First-principles data

Formula & Symmetry & Functional & Result \\
\hline
BaTi$_{4}$N$_{6}$ & Cmcm & r2SCAN & average Bader volume of Ba 18.9 Å³; average Bader volume of Ti 7.7 Å³; average Bader volume of N 12.7 Å³ \\
C$_{9}$H$_{27}$Si$_{3}$Sn & R32 & r2SCAN+rVV10 & band-gap shift per unit pressure 6.3 meV/GPa; calculated band gap volume deformation potential -0.03 eV; calculated direct band gap deformation potential ∂E$_{g}$,dir/∂ln V -0.61 eV; bulk modulus −V(∂P/∂V) 5.3 GPa \\
La$_{3}$AlVSe$_{7}$ & P6$_{3}$ & HSE06 & calculated VBM–CBM gap 2.6 eV \\
Ba$_{2}$Te$_{2}$S$_{5}$ & P$\bar{1}$ & r2SCAN+rVV10 & elastic modulus c$_{45}$ -0.1 GPa; elastic modulus c$_{46}$ 0.7 GPa; elastic modulus c$_{56}$ 3.4 GPa \\
Mn(NH$_{3}$)$_{2}$Br$_{2}$ & C2/m & r2SCAN+U+rVV10 & Mn-site V$_{zz}$ -9.46 ×10²¹ V/m²; EFG asymmetry parameter η at the Mn site 0.07; magnitude of the Mn quadrupole coupling constant 75.5 MHz; highest NQR transition frequency for Mn 22.6 MHz; N-site V$_{zz}$ -5.74 ×10²¹ V/m²; EFG asymmetry parameter η at the N site 0.05 \\
LaPtGaAl$_{2}$ & I4mm & r2SCAN & reflectivity (450 nm) 51 %; reflectivity (550 nm) 56 %; reflectivity (633 nm) 59 %; reflectivity (650 nm) 59 % \\
MnFeIr$_{4}$Ga$_{2}$ & P4/mmm & r2SCAN + spin-orbit coupling & magnetic anisotropy constant K 0.39 MJ/m³; magnetic anisotropy energy (MAE) 0.13 meV per magnetic atom; anisotropy field 1.0 T; magnetic hardness parameter 0.73; upper bound on (BH)_max 182 kJ/m³; spin magnetisation 0.96 T \\
Ti$_{6}$NiS$_{2}$ & P$\bar{6}$2m & r2SCAN & absorption cross section per unit volume of a small sphere in water from 400 to 700 nm 14 μm²/μm³; absorption cross section per unit volume of a small sphere in water from 700 to 1350 nm 3.8 μm²/μm³ \\